Calculated properties

Formula & Space group & Case & Method & Remark & Surface energy σ [J/m²] \\
\hline
ErPt & Pnma & (100) surface, 3.5 Å film & WC & doubtful: it includes the strain energy of another functional's geometry & 1.29 \\
hexagonal Ca$_2$Au$_3$Zn$_6$ & P$\bar{6}$2m & (10$\bar{1}$0) surface, 6.6 Å thin film & hybrid DFT (HSE06) & doubtful: it includes the strain energy of another functional's geometry & 0.93 \\
tetragonal ScZrBi & P4/nmm & (0 0 1) surface, 7.9 Å thin film & DFT (PBEsol) & - & 0.77 \\
La2Y4Sn3O2 & I4/mmm & (101) surface, 9.1 Å film & vdW-DF2 & doubtful: it includes the strain energy of another functional's geometry & 0.91 \\
Au2GeSb & R-3m & (11-20) surface, 7.9 Å film & SCAN+rVV10 & doubtful: it includes the strain energy of another functional's geometry & 0.90 \\
tetragonal MnNi$_3$ & I4/mmm & (1 0 0) surface, 8.8 Å thin film & DFT (PBEsol) & - & 2.66 \\
tetragonal Hf$_2$FeCu & P4/mmm & (1 1 0) surface, 8.8 Å thin film & DFT (PBEsol) & - & 1.88 \\
monoclinic NiCo$_2$Se$_4$ & - & (0 0 1) surface, 5.3 Å thin film & PET-OMat-S (machine-learned potential) & - & 0.64 \\
Au8Ag & I4/mmm & (110) surface, 18.3 Å film & DFT (LDA) & doubtful: it includes the strain energy of another functional's geometry & 1.55 \\
monoclinic Hf$_3$CoGa$_3$ & C2/m & (0 0 1) surface, 12.4 Å thin film & r2SCAN+rVV10 & - & 2.34 \\
monoclinic HgTl$_2$SnI$_4$ & C2/m & (0 1 0) surface, 4.6 Å thin film & DFT (r2SCAN) & - & 0.12 \\
tetragonal NiCu$_2$Al$_3$ & P4/mmm & (1 0 1) surface, 11.2 Å thin film & hybrid DFT (HSE06) & doubtful: it includes the strain energy of another functional's geometry & 1.59 \\